zero-bias MIM junction of FE HfO2(001) (Pca2_1) with W(110) on both sides, 8 cation planes thick, bcc W strained to fit the film, abrupt single-domain model, polarization counted from cubic fluorite, with 1 O removed for each outermost cation at its top interface, polarized toward the top interface by PBEsol with a finer k-mesh on r²SCAN+rVV10 geometries (remark: not checked against measurements; includes any change in the interface's reconstruction) => energy relative to the stoichiometric interface (O2 reference at 0 K, uncorrected) 4.64 eV per O removed
zero-bias junction of FE Hf0.5Zr0.5O2(001) (Pca2_1) with O-terminated IrO2(100) on both sides, 8 cation planes thick, ordered alloy, rutile IrO2 strained to fit the film, abrupt single-domain model, polarization counted from cubic fluorite, with 1/2 O removed for each outermost cation at its top interface, polarized away from the top interface by r²SCAN+rVV10 (remark: not checked against measurements; the reference film became distorted at an interface; includes any change in the interface's reconstruction) => energy relative to the stoichiometric interface (O2 reference at 0 K, uncorrected) 2.66 eV per O removed
metal-ferroelectric-metal stack of (111)-oriented Pca2_1 Hf0.5Zr0.5O2 and Ir(111) electrodes at zero bias, 6 cation planes thick, ordered alloy, fcc Ir strained to fit the film, abrupt single-domain model, polarization counted from cubic fluorite, with 1 O removed for each outermost cation at its top interface, polarized away from the top interface by PBEsol with a finer k-mesh on r²SCAN+rVV10 geometries (remark: not checked against measurements; includes any change in the interface's reconstruction) => energy relative to the stoichiometric interface (O2 reference at 0 K, uncorrected) 3.18 eV per O removed
zero-bias MIM junction of FE HfO2(111) (Pca2_1) with Ru(0001) on both sides, 6 cation planes thick, hcp Ru strained to fit the film, abrupt single-domain model, polarization counted from cubic fluorite, with 1/2 O removed for each outermost cation at its top interface, polarized toward the top interface by PBEsol with a finer k-mesh on r²SCAN+rVV10 geometries (remark: not checked against measurements; includes any change in the interface's reconstruction) => energy relative to the stoichiometric interface (O2 reference at 0 K, uncorrected) 3.56 eV per O removed